DFT results

compound; functional; remark; result
interface between VSi2 and BP(001); r2SCAN meta-GGA; -; interfacial energy 1.98 J/m2
Ta3Mo on ZrO2; r2SCAN meta-GGA; "a learned potential made the glass; this method failed a lab check: effective work function on HfO₂"; eWF 3.998 eV